According to SCAN, fluorite-type In2Pt has an electronic DOS in a window of about ±0.2 eV centered on the Fermi energy of 0.355 states/eV per atom and a ⟨vF⟩ of 11.93 10⁵ m/s.
According to r2SCAN+rVV10, AlCu3 [I4/mmm, tetragonal] has an electronic DOS in a window of about ±0.2 eV centered on the Fermi energy of 0.296 states/eV per atom and a ⟨vF⟩ of 9.837 10⁵ m/s.
According to HISS, Sn4Cr [Im-3m, cubic] has an electronic DOS in a window of about ±0.2 eV centered on the Fermi energy of 0.368 states/eV per atom, a spin polarisation of the electronic states near the Fermi level of 36.14 % and a largest local spin magnetic moment μ_spin of 3.741 Bohr magnetons.
At the MVS level, IrNiCu [P3m1] shows an electronic DOS in a window of about ±0.2 eV centered on the Fermi energy of 0.831 states/eV per atom, a ⟨vF⟩ of 4.015 10⁵ m/s, a spin polarisation of the electronic states near the Fermi level of -60.04 % and a largest local spin magnetic moment μ_spin of 0.794 Bohr magnetons.
According to HSE, GaMg2Zr [I4/mmm, tetragonal] (on the lattice of ZrIn2Ga) has an electronic DOS in a window of about ±0.2 eV centered on the Fermi energy of 0.821 states/eV per atom and a ⟨vF⟩ of 3.824 10⁵ m/s.
According to revTPSS, TaV [P4/nmm, tetragonal] has an electronic DOS in a window of about ±0.2 eV centered on the Fermi energy of 1.530 states/eV per atom and a ⟨vF⟩ of 3.978 10⁵ m/s.
At the MS1 level, Cu2Rh [C2/m, monoclinic] shows an electronic DOS in a window of about ±0.2 eV centered on the Fermi energy of 1.150 states/eV per atom.
At the GGA-PBEsol level, ZnSbAs2 [Cm, monoclinic] (on the lattice of SnSbAs2) (remark: doubtful: a control may not isolate what it is meant to, or may not be quite as described) shows an electronic DOS in a window of about ±0.2 eV centered on the Fermi energy of 0.439 states/eV per atom, a ⟨vF⟩ of 5.700 10⁵ m/s, a Drude plasma energy ħω_p averaged over directions of 4.339 eV and a ⟨ρλ⟩ (orientational average) of 17.99 10⁻¹⁶ Ω m².
At the r2SCAN+rVV10 level, AuFeBa2N [P4/mmm, tetragonal] shows an electronic DOS in a window of about ±0.2 eV centered on the Fermi energy of 0.564 states/eV per atom, a spin polarisation of the electronic states near the Fermi level of -27.38 % and a largest local spin magnetic moment μ_spin of 2.570 Bohr magnetons.
According to MS-PBEl, cubic Laves phase Co2Ti has an electronic DOS in a window of about ±0.2 eV centered on the Fermi energy of 1.354 states/eV per atom.
At the r2SCAN+D3(BJ)-ATM level, Hf2TaSe4Te2 [P3m1] (-1% uniaxial strain along [1-100]) shows an electronic DOS in a window of about ±0.2 eV centered on the Fermi energy of 0.348 states/eV per atom, an energy relative to the unstrained structure of 0.811 meV/atom and a uniaxial tensile stress (negative in compression) of -0.989 GPa.
According to r²SCAN, NbTiSi [I4mm, tetragonal] has an electronic DOS in a window of about ±0.2 eV centered on the Fermi energy of 0.823 states/eV per atom, a ⟨vF⟩ of 2.843 10⁵ m/s, a Drude plasma energy ħω_p averaged over directions of 3.628 eV, a free-carrier plasma energy in the ab plane of 3.324 eV, an intraband plasma frequency ωp (E ∥ c) of 4.170 eV and a ⟨ρλ⟩ (orientational average) of 11.84 10⁻¹⁶ Ω m².
At the DFT-LDA level, InZr2Ti [P4/mmm] shows an electronic DOS in a window of about ±0.2 eV centered on the Fermi energy of 0.895 states/eV per atom and a ⟨vF⟩ of 3.042 10⁵ m/s.
According to HSE, Cr3Si-type RhNb3 (-0.75% biaxial strain in the (001) plane) has an electronic DOS in a window of about ±0.2 eV centered on the Fermi energy of 0.392 states/eV per atom, an energy relative to the unstrained structure of 2.933 meV/atom and a mean in-plane stress σ∥ (positive = tensile) of -3.771 GPa.
At the optPBE-vdW level, La2Mg3Sr [P4/mmm, tetragonal] shows an electronic DOS in a window of about ±0.2 eV centered on the Fermi energy of 0.955 states/eV per atom, a Drude plasma energy ħω_p averaged over directions of 2.623 eV, a free-carrier plasma energy in the ab plane of 2.728 eV, an intraband plasma frequency ωp (E ∥ c) of 2.401 eV, a ⟨ρλ⟩ (orientational average) of 23.15 10⁻¹⁶ Ω m² and a basal-plane resistivity scaling figure of merit (ρ0λ) of 22.49 10⁻¹⁶ Ω m².
According to DFT-LDA, Mo2NbSe2Te4 [P-6m2, hexagonal] has an electronic DOS in a window of about ±0.2 eV centered on the Fermi energy of 0.482 states/eV per atom.